Computed values

When the decomposition of surface-bound SiHN(CH3)2 to surface-bound N(CH3)2 and SiH on silicon-terminated tetragonal WSi2(112) is calculated with rev-vdW-DF2, the length of the breaking N-Si bond in the transition state is 2.49 angstrom, the TS imaginary mode frequency with a frozen slab (absolute value) is 30 cm^-1, the net atomic Bader charges summed over the adsorbate in the transition state is -0.63 e and the E_ZPE(TS) − E_ZPE(IS) is -0.03 eV.

When the reaction O-H* + HfCp(OMe)3 → O-Hf(C5H5)(OMe)2* + MeOH (HfCp(OMe)3 = (cyclopentadienyl)trimethoxohafnium) on amorphous SiO2 with 4.1 OH per nm² (1.45 nm² cell) is calculated with HSE06-D3(BJ)//r2SCAN+rVV10 (remark: not checked against measurements; one patch of a glass that a learned potential made; the slab has a lower form), the E(adsorbed products) − E(separated reactants) is -1.81 eV, the overall reaction energy, separated reactants to separated products is -1.31 eV and the energy of desorption of the volatile product is 0.51 eV.

When gaseous ZrF3 (name: zirconium trifluoride) is calculated with ωB97M-V without VV10//ωB97X-D3(BJ), the permanent dipole moment is 0.01 D.

When CH3C(CH)NCCH2(a) → CH3CCH(a) + CH2CN(a) at the Si-terminated CoSi2(111) surface is calculated with harmonic transition-state theory on r2SCAN+rVV10//rev-vdW-DF2 (remark: the same calculation in rev-vdW-DF2 missed its lab check on barriers), the log10 k_fwd (s⁻¹) at 200 °C is 0.8, the log10 k_fwd (s⁻¹) at 300 °C is 2.9, the log10 k_fwd (s⁻¹) at 400 °C is 4.4 and the log10 of the reverse reaction rate per site in s⁻¹ at unit coverages and 300 °C is 2.3.

When perovskite-type SrTiO3 in which yttrium replaces 1 of the titanium atoms and fluorine replaces 1 of the oxygen atoms in 4 formula units (most favorable arrangement found, cell and ions relaxed, space group P1, referred to pseudo-cubic axes a ≤ b ≤ c) is calculated with PBEsol (remark: the same calculation in PBEsol on the r2SCAN+rVV10 structure missed its lab check), the ε∞ along a is 5.15, the ion-clamped dielectric constant along b is 4.68 and the optical-frequency dielectric constant for E ∥ c is 4.88.

When a freestanding NW (wire axis ∥ [111], D = 0.96 nm) of RuAl in Pm-3m (wire stoichiometry Al14Ru14, 28 atoms in the 1D unit cell) is calculated with RPBE on rescaled r2SCAN geometries (remark: functionals differ widely on its moments), the largest local magnetic moment on any atom is 0.42 μB, the lowest site magnetic moment (largest moment taken as positive) is -0.01 μB and the sum of local magnetic moments per 28-atom cell is 2.76 μB.

When the gas-phase dissociation TiClI → TiCl + I is calculated with ωB97M-V//ωB97X-D3(BJ) (remark: not checked against measurements), the bond dissociation energy at 0 K is 3.52 eV.

We ran r2SCAN+rVV10 on the etch step (*Ge)2(*GeH)SiH + F2(g) → (*Ge)2SiHF + *GeHF (F2 breaking the Si-Ge dimer bond) on Si0.5Ge0.5(100)-(2×1), with one H on each dimer atom (site with one Si atom initially bonded to one H (1.49 Å) and three Ge (2.38, 2.39, 2.44 Å), 1.22 nm² surface cell) (remark: one random arrangement of the alloy) and found that its ZPE correction to the reaction energy (separated reactants → product) is 0.08 eV.

We ran transition-state theory on ωB97M-V//r2SCAN+rVV10 on the etch step (*Ge)2SiF2 + HF(g) → (*Ge)SiF3 + *GeH (HF breaking the Si-Ge back bond; once the site has reacted with 1 F2; Ge in place of two of the site's Si neighbours) on Si(100)-(2×1) passivated with one F per dimer atom (two per dimer) (surface area of 1.18 nm² per cell) (remark: r2SCAN+rVV10 missed its lab check on barriers) and found that its log10 of the reaction rate per free site (s⁻¹) from the gas at 1 Torr and 25 °C is -16.7, its log10 of the reaction rate per free site (s⁻¹) from the gas at 1 Torr and 250 °C is -8.4, its log10 of the reaction rate per free site (s⁻¹) from the gas at 1 Torr and 600 °C is -3.9, its log10 of the rate constant (s⁻¹) from the adsorbed state at 25 °C is -12.3, its log10 of the rate constant (s⁻¹) from the adsorbed state at 250 °C is -1.8 and its log10 of the rate constant (s⁻¹) from the adsorbed state at 600 °C is 3.7.

When Mo(CO)6 adsorbed on bare Pt(111) (coverage 0.94 per nm², intact) is calculated with r2SCAN+rVV10 (remark: the program warned about an electronic state; at best metastable, as a reacted form is lower in r2SCAN+rVV10), the surface deformation energy is 0.60 eV, the adsorbate contribution to the deformation energy is 2.56 eV, the interaction energy of the deformed adsorbate and surface is -6.11 eV and the nonlocal dispersion contribution to the adsorption energy is -0.96 eV.

When Sc:ZrO2 in the antipolar Pbca phase, 6.25 cation% Sc, with compensating V_O on 1.56% of O sites (Zr30Sc2O63 SQS supercell, one configuration, matched to the polar phase's (001) plane at -2% biaxial strain, own lowest-energy orientation) is calculated with r2SCAN+rVV10, the mean net Bader charge of Sc is 2.11 e, the mean net Bader charge of Zr is 2.69 e and the mean net Bader charge of O is -1.35 e.

We ran rev-vdW-DF2 on gaseous Ga(C8H20N3)Cl2 (C8H20N3 has SMILES CN(C)CC[N-]CCN(C)C) (from the crystal with space group P21/c, 4 formula units per primitive cell, an ordered model of a disordered crystal) and found that its permanent dipole moment is 3.74 D, its average Ga–Cl bond length is 2.220 angstrom and its average Ga–N bond length is 2.130 angstrom.

When Si-Si bond oxidation by HOCl in water (silicon cluster model Si(SiH3)F2-SiH3) (microsolvated by 3 additional H2O, c(etchant) = 1 mol/L, oxidation in multiple steps) is calculated with LC-ωPBE-D3(BJ)/SMD//B3LYP-D4 (remark: this method missed its lab check), the ΔG(separated reactants → reactant complex) at 25 °C is 21.5 kJ/mol, the G_rel of the intermediate (adduct, 25 °C, separated reactants as reference) is 36.5 kJ/mol, the Gibbs energy of the second transition state relative to the separated reactants (Si-O forms, Si-Si breaks and O-Cl breaks, 25 °C) is 80.7 kJ/mol and the Gibbs free energy change from the separated reactants to the product complex at 25 °C is -456.8 kJ/mol.

When a substitutional silicon impurity at the gallium site adjacent to a missing indium atom in InGaZnO4 in P2/m (Ga and Zn ordered in rows, charge -2, on the In site with 6 O at 2.15 to 2.21 Å, atom: O with 1 Si at 1.65 Å and 2 Zn at 2.04 to 2.05 Å, 1.7 Å from the defect) is calculated with r2SCAN ΔSCF (remark: such values missed their lab check), the O 1s binding energy shift with respect to the corresponding site in the pristine bulk is 0.16 eV, the O 1s BE shift referenced to the mean over O sites in the pristine host is 0.23 eV, the O 1s BE shift due to initial-state effects, relative to the same lattice site in the pristine bulk is -0.22 eV and the ΔEB(O 1s) due to final-state effects (vs. the same site in the pristine host) is 0.38 eV.

When the Σ75 (7-51)[11-2] symmetric tilt grain boundary in fcc Ir is calculated with RPBE (remark: the same calculation in r2SCAN missed its lab check), the grain boundary formation energy is 1.592 J/m².

We ran DLPNO-CCSD(T)/CBS//B3LYP-D4 plus ωB97M-V/SMD solvation on the cleavage of the Si–N bond of the silicon nitride cluster model Si(OH)3-NH2 by H3PO4 in aqueous solution (3 additional explicit water molecules, 1 M etchant, associative mechanism) (remark: this method missed its lab check) and found that its ΔG(separated reactants → reactant complex) at 25 °C is 0.9 kJ/mol, its free energy of the Si–O bond-forming transition state TS1 relative to the isolated reactants at 25 °C is 8.4 kJ/mol, its G_rel of the intermediate (adduct, 25 °C, separated reactants as reference) is -31.9 kJ/mol, its Gibbs free energy of TS2 (Si–N bond cleavage) relative to the separated reactants at 25 °C is -3.0 kJ/mol and its Gibbs free energy change from the separated reactants to the product complex at 25 °C is -64.1 kJ/mol.